Computed values

When the aqueous cleavage of the Si-O bond of the silicon oxynitride cluster model Si(NH2)3-OSiH3 by HF with H3PO4 (3 further explicit waters, etchant at 1 mol/L, its parts already together, associative path) is calculated with ωB97M-V/SMD//B3LYP-D4 (remark: this method missed its lab check; probably overstates the barrier, as another protonated group would leave first; a deeper minimum may come first, from which it would be higher), the ΔE‡_elec(gas) contribution to ΔG‡ (25 °C) is 171.3 kJ mol⁻¹, the solvation contribution to the Gibbs free energy of activation (implicit solvent, 25 °C) is -68.6 kJ mol⁻¹, the zero-point component ΔE_ZPE of the Gibbs activation energy at 25 °C is -7.8 kJ mol⁻¹, the thermal enthalpy term ΔH‡_therm of the Gibbs energy of activation at 25 °C is -2.0 kJ mol⁻¹ and the entropy correction (-TΔS) to the Gibbs activation energy at 25 °C is 4.5 kJ mol⁻¹. We ran ωB97M-V/SMD//B3LYP-D4 on the aqueous cleavage of the Ge-F bond of Ge(OH)3-F by H3PO4 (3 further explicit waters, etchant at 1 mol/L, associative path) (remark: this method missed its lab check) and found that its ΔE‡_elec(gas) contribution to ΔG‡ (25 °C) is 72.3 kJ mol⁻¹, its solvation contribution to the Gibbs free energy of activation (implicit solvent, 25 °C) is -27.0 kJ mol⁻¹, its zero-point component ΔE_ZPE of the Gibbs activation energy at 25 °C is -2.5 kJ mol⁻¹, its thermal enthalpy term ΔH‡_therm of the Gibbs energy of activation at 25 °C is -1.9 kJ mol⁻¹ and its entropy correction (-TΔS) to the Gibbs activation energy at 25 °C is 4.6 kJ mol⁻¹. We ran ωB97M-V/SMD//B3LYP-D4 on Si–Si bond oxidation by H2O2 in the presence of HCl in water (SiH2(OH)-SiH3 cluster model of Si) (3 further explicit waters, etchant at 1 mol/L, its parts already together, multistep oxidation) (remark: this method missed its lab check) and found that its ΔE‡_elec(gas) contribution to ΔG‡ (25 °C) is 59.6 kJ mol⁻¹, its solvation contribution to the Gibbs free energy of activation (implicit solvent, 25 °C) is -11.6 kJ mol⁻¹, its zero-point component ΔE_ZPE of the Gibbs activation energy at 25 °C is -2.9 kJ mol⁻¹, its thermal enthalpy term ΔH‡_therm of the Gibbs energy of activation at 25 °C is 1.6 kJ mol⁻¹ and its entropy correction (-TΔS) to the Gibbs activation energy at 25 °C is 46.5 kJ mol⁻¹. We ran ωB97M-V/SMD//B3LYP-D4 on germanium-silicon bond oxidation by an aqueous etchant of H2O2 plus NH3 in the GeH(OH)2-SiH3 cluster used to model SiGe (3 further explicit waters, etchant at 1 mol/L, its parts already together, multistep oxidation) (remark: this method missed its lab check; ωB97M-V's barriers for Ge and SiGe are far above those from measured etch rates) and found that its ΔE‡_elec(gas) contribution to ΔG‡ (25 °C) is -18.4 kJ mol⁻¹, its solvation contribution to the Gibbs free energy of activation (implicit solvent, 25 °C) is 5.3 kJ mol⁻¹, its zero-point component ΔE_ZPE of the Gibbs activation energy at 25 °C is 9.4 kJ mol⁻¹, its thermal enthalpy term ΔH‡_therm of the Gibbs energy of activation at 25 °C is -1.5 kJ mol⁻¹ and its entropy correction (-TΔS) to the Gibbs activation energy at 25 °C is 58.5 kJ mol⁻¹. We ran ωB97M-V/SMD//B3LYP-D4 on aqueous Si-O scission with the HF/H3O⁺ pair as the etchant (Si(OH)3-OSi(OSiH3)3 cluster for SiO2) (3 further explicit waters, etchant at 1 mol/L, its parts already together, associative path) (remark: this method missed its lab check) and found that its ΔE‡_elec(gas) contribution to ΔG‡ (25 °C) is -81.9 kJ mol⁻¹, its solvation contribution to the Gibbs free energy of activation (implicit solvent, 25 °C) is 57.5 kJ mol⁻¹, its zero-point component ΔE_ZPE of the Gibbs activation energy at 25 °C is 21.8 kJ mol⁻¹, its thermal enthalpy term ΔH‡_therm of the Gibbs energy of activation at 25 °C is -5.7 kJ mol⁻¹ and its entropy correction (-TΔS) to the Gibbs activation energy at 25 °C is 70.5 kJ mol⁻¹. When H3PO4-mediated Si–N bond cleavage in the Si(NHSiH3)2(NH2)-NH2 cluster model of SiN_x in water (3 further explicit waters, etchant at 1 mol/L, associative path) is calculated with ωB97M-V/SMD//B3LYP-D4 (remark: this method missed its lab check; rough, as its top isn't a saddle; ωB97M-V's Si-N barriers are far below those from measured etch rates), the ΔE‡_elec(gas) contribution to ΔG‡ (25 °C) is -63.3 kJ mol⁻¹, the solvation contribution to the Gibbs free energy of activation (implicit solvent, 25 °C) is 70.3 kJ mol⁻¹, the zero-point component ΔE_ZPE of the Gibbs activation energy at 25 °C is 2.2 kJ mol⁻¹, the thermal enthalpy term ΔH‡_therm of the Gibbs energy of activation at 25 °C is -2.8 kJ mol⁻¹ and the entropy correction (-TΔS) to the Gibbs activation energy at 25 °C is 7.1 kJ mol⁻¹. When F⁻-induced Si-Ge bond rupture with NH4⁺ present in the SiH(GeH3)2-GeH3 cluster model of SiGe in aqueous media (3 further explicit waters, etchant at 1 mol/L, its parts already together, associative path) is calculated with ωB97M-V/SMD//B3LYP-D4 (remark: this method missed its lab check; ωB97M-V's barriers for Ge and SiGe are far above those from measured etch rates), the ΔE‡_elec(gas) contribution to ΔG‡ (25 °C) is 47.7 kJ mol⁻¹, the solvation contribution to the Gibbs free energy of activation (implicit solvent, 25 °C) is 1.5 kJ mol⁻¹, the zero-point component ΔE_ZPE of the Gibbs activation energy at 25 °C is -8.6 kJ mol⁻¹, the thermal enthalpy term ΔH‡_therm of the Gibbs energy of activation at 25 °C is 1.8 kJ mol⁻¹ and the entropy correction (-TΔS) to the Gibbs activation energy at 25 °C is 50.8 kJ mol⁻¹. We ran ωB97M-V/SMD//B3LYP-D4 on the aqueous cleavage of the Ge-O bond of GeH(GeH3)2-OH (a cluster model of germanium) by F⁻ (3 further explicit waters, etchant at 1 mol/L, associative path) (remark: this method missed its lab check) and found that its ΔE‡_elec(gas) contribution to ΔG‡ (25 °C) is -20.0 kJ mol⁻¹, its solvation contribution to the Gibbs free energy of activation (implicit solvent, 25 °C) is 48.1 kJ mol⁻¹, its zero-point component ΔE_ZPE of the Gibbs activation energy at 25 °C is -2.0 kJ mol⁻¹ and its thermal enthalpy term ΔH‡_therm of the Gibbs energy of activation at 25 °C is -3.2 kJ mol⁻¹.